Simulation summary

r²SCAN run on Tl₃VO₄ (Imm2), under uniaxial strain of +1.5% in the [100] direction, other dimensions fixed finished: mean distance to the closest neighbouring atom = 2.015 angstrom, shortest bond length from V to its first coordination sphere = 1.706 angstrom, maximum first-shell bond length around vanadium = 1.734 angstrom
r²SCAN+rVV10 run on HfVS2Te2 (P-6m2), on the lattice of HfMoS2Te2 finished: mean distance to the closest neighbouring atom = 2.628 angstrom, average distance from the V site to its 6 nearest neighbors = 2.693 angstrom
r²SCAN run on CdZn₂S₃ (I4̄m2), (001)-plane biaxial strain: +2.25%, cell clamped out of plane finished: mean distance to the closest neighbouring atom = 2.411 angstrom, shortest bond length from Cd to its first coordination sphere = 2.558 angstrom, maximum first-shell bond length around cadmium = 2.558 angstrom
r²SCAN run on Nb₂Ti₂C₃ (R3m), constrained to the Nb₂V₂C₃ lattice finished: mean distance to the closest neighbouring atom = 2.104 angstrom, mean radius of the first coordination shell around the titanium site = 2.124 angstrom
r²SCAN run on TiZrCN (R3m), on the lattice of HfZrCN finished: mean distance to the closest neighbouring atom = 2.284 angstrom, average distance from the Ti site to its 6 nearest neighbors = 2.273 angstrom
r²SCAN run on MgTaCo₂ (P4/mmm), (001)-plane biaxial strain: +1.6%, cell clamped out of plane finished: mean distance to the closest neighbouring atom = 2.632 angstrom, shortest bond length from Mg to its first coordination sphere = 2.780 angstrom, maximum first-shell bond length around magnesium = 3.101 angstrom
r²SCAN run on Sr₂PtPd (Fm3̄m), constrained to the Ca₂PtPd lattice finished: mean distance to the closest neighbouring atom = 3.017 angstrom, average distance from the Sr site to its 8 nearest neighbors = 3.017 angstrom
r²SCAN run on ordered SiS₀.₅Se₁.₅ (C2), constrained to the Ge₂SSe₃ lattice finished: mean distance to the closest neighbouring atom = 2.231 angstrom, average distance from the Si site to its 4 nearest neighbors = 2.266 angstrom
PBEsol run on Cu₂MnI₄ (I4̄2m), constrained to the Cu₂CoI₄ lattice finished: mean distance to the closest neighbouring atom = 2.570 angstrom, average distance from the Mn site to its 4 nearest neighbors = 2.641 angstrom
r²SCAN run on Ti₃Pt₂Au (P4/mmm), constrained to the Sc₃Pt₂Au lattice finished: mean distance to the closest neighbouring atom = 2.840 angstrom, mean radius of the first coordination shell around the titanium site = 3.031 angstrom
r²SCAN run on CuInGe (F4̄3m), constrained to the LiInGe lattice finished: mean distance to the closest neighbouring atom = 2.733 angstrom, average distance from the Cu site to its 4 nearest neighbors = 2.733 angstrom
HSE06 run on Rb₂AuBr (R3m), constrained to the Rb₂AuI lattice finished: mean distance to the closest neighbouring atom = 3.636 angstrom, average distance from the Br site to its 6 nearest neighbors = 3.630 angstrom